First-principles data

| Crystal | Space group | System | Functional | Remark | Energy measured from that of the R3 ordering with an unlike-pair fraction of 46% [meV atom⁻¹] |
|---|---|---|---|---|---|
| Mg2HfGeO6 | R3 | R3 atomic arrangement with 54% mixed pairs | SCAN | doubtful: it includes the strain energy of another functional's geometry | 19.05 |